- gaseous NbF5(OMe2)⁻, doublet, anion of: (dimethyl ether)pentafluoroniobium: ωB97X-D3(BJ) maximum Hirshfeld spin population ρ_s(F) 0.05, Hirshfeld spin population on the dimethyl ether ligand 0.03